Calculated properties

We ran DFT-PBEsol on Mo₅Ti₃ (Amm2) and found that its θ_D from elastic constants is 347.1 K. When Au₄BrClRb₆ (I4/mmm) is calculated with BEEF-vdW, the θ_D from elastic constants is 114.9 K. When F₆LiNaSn₂ (R3) is calculated with HISS+SOC (remark: doubtful), the θ_D from elastic constants is 162.8 K. When AgAl₂CuS₄ (I4̄2m) is calculated with DFT-PBEsol, the θ_D from elastic constants is 332.5 K. When CuFeSb (P4/nmm) is calculated with DFT-PBEsol, the θ_D from elastic constants is 321.6 K. When Si₅Sn (P2/m) is calculated with DFT-r2SCAN, the θ_D from elastic constants is 497.5 K. When Ba₂Pt (R3̄m) is calculated with DFT-PBEsol, the θ_D from elastic constants is 102.0 K. We ran DFT (LDA) on MnGa2O4 (I-4) and found that its θ_D from elastic constants is 335.4 K. We ran DFT-PBEsol on AsBiLu₂ (R3̄m) and found that its θ_D from elastic constants is 229.6 K. We ran DFT-PBEsol on IrKS₂ (P3̄m1) and found that its θ_D from elastic constants is 317.6 K. We ran DFT-PBEsol on CdS₆Se₂Zn₇ (P3m1) and found that its θ_D from elastic constants is 307.7 K. We ran DFT-PBEsol on CuMg₂Sc (F4̄3m) and found that its θ_D from elastic constants is 384.1 K.